Compound & Space group & Theory & Electronic permittivity & Ionic permittivity & Refractive index & Birefringence & Reflectance below the gap & Electronic polarisability [Å³ per formula unit] \\
\hline
Ca2AlF7 & Pnma & r2SCAN & 2.06 & 4.52 & 1.44 & 0.018 & 0.032 & 7.96 \\
barium cadmium pyrophosphate (BaCdP$_2$O$_7$) & No. 2 & r2SCAN & 2.91 & 6.74 & 1.71 & 0.023 & 0.068 & 13.9 \\